Calculations on a (010)-oriented hafnium germanate surface [#65] (t_film = 13.3 Å) with DFT (r2SCAN) yield a CBM depth below vacuum of 5.71 eV. With N12, we obtain for HfFe5 [#216] a DOS within ~0.4 eV of EF of 0.962 states/eV per atom, a spin polarization near EF of -27.60 % and a highest spin magnetic moment among all atomic sites of 2.746 μ_B. Calculations on Cu2In2Se3S [#5] with PET-OMat-S (machine-learned potential) yield a polycrystalline shear wave velocity of 2.017 km/s and an elastic Debye temperature θD of 232.1 K. With DFT-PBEsol, we obtain for Fe4Pt3Pd2 [#12] an isotropic aggregate VP of 4.927 km/s, a polycrystalline shear wave velocity of 2.528 km/s and an elastic Debye temperature θD of 353.4 K. With hybrid DFT (HSE06), we obtain for substitutional Au on the Nb site in MAX-phase niobium gallium carbide (1-in-16 replacement) a ΔE_sub of 3.65 eV. Calculations on a neutral As interstitial in LaY5As6 [#12] (36-atom supercell, referenced to the pure elements) with r²SCAN+SOC (remark: doubtful: it includes the strain energy of another functional's geometry) yield an energy of formation of 3.18 eV. With r²SCAN-L, we obtain for substitutional Sn on the Ta site in Ti2Ta2C3 [#2] (1-in-8 replacement) (remark: doubtful: it includes the strain energy of another functional's geometry) a ΔE_sub of 4.99 eV. Calculations on Cu4MnTe2Se2 [#5] with DFT (r2SCAN) yield a mean Se–neighbor distance (5 nearest neighbors) of 2.442 Å and a mean Te–neighbor distance (5 nearest neighbors) of 2.599 Å. With DFT-PBEsol, we obtain for a (100)-oriented Fe5Rh surface [#12] (t_film = 17.2 Å) a net magnetic moment μ of 2.30 μB/atom. Calculations on Nb5Mo4 [P-3m1] with DFT-PBEsol yield a formation enthalpy of -0.13 eV/atom. With DFT (r2SCAN), we obtain for Ti substituting for V (9-fold site) in MgV4O10 [Amm2] (1 in 12) a DOS within ~0.4 eV of EF of 0.176 states/eV per atom, a spin polarization near EF of 90.56 %, a total magnetization of the cell of 5 μ_B and a highest spin magnetic moment among all atomic sites of 0.669 μ_B. With DFT-PBEsol, we obtain for substitutional Ge on the O site (3-fold site) in m-zirconium(IV) oxide (1-in-16 replacement) a ΔE_sub of 9.18 eV. Calculations on a (10-10)-oriented CoIn8 surface [#189] (t_film = 13.5 Å) with DFT (r2SCAN) yield a surface energy per unit area of 0.50 J/m2. With vdW-DF2, we obtain for Mg substituting for Cu in Cu2GeS2Se [Imm2] (1 in 10) a DOS within ~0.4 eV of EF of 0.126 states/eV per atom. Calculations on Br substituting for S (next to 4 Ba and 2 La) in Ba5La3S8 [R-3m] (1 in 16) with SG4 yield a DOS within ~0.4 eV of EF of 0.408 states/eV per atom. With rev-vdW-DF2, we obtain for a neutral Se antisite on the Pd site in PdBiSe [#156] (27-atom supercell, referenced to the pure elements) (remark: doubtful: it includes the strain energy of another functional's geometry) an energy of formation of 0.53 eV.